{"compound": "V3Ga2", "space_group": "P4/mbm, tetragonal", "system": "(1 0 0) face, 6.5 Å thin film", "method": "r2SCAN+SOC", "calculated band gap [eV]": 0.00}
{"compound": "Ti3Pd5", "space_group": "P4/mmm, tetragonal", "method": "OFR2", "electronic DOS in a window of about ±0.4 eV centered on the Fermi energy [states/eV per atom]": 0.718}
{"compound": "Fr2MoAgBr6", "space_group": "Fm-3m, cubic", "system": "rubidium substitutional on francium, 1 out of 8", "method": "DFT-PBEsol", "total spin moment per cell [μ_B]": 12, "maximum site-projected spin moment [μ_B]": 2.398}
{"compound": "PtPdNi2", "space_group": "R3m, rhombohedral", "system": "(11-20) face, 4.0 Å thin film", "method": "DFT-PBEsol", "net magnetic moment μ [Bohr magnetons per atom]": 0.61}